Simulation summary

Task: estimate the GGA-PBE result for TiIr3Si3Ge (Pm).
Answer: mean distance from the Ir site to its first shell of neighbours 2.628 Å

Q: What does GGA-PBE give for Ir2Pd4Ge2Si (Pm)?
A: The mean distance from the Ir site to its first shell of neighbours is 2.810 Å.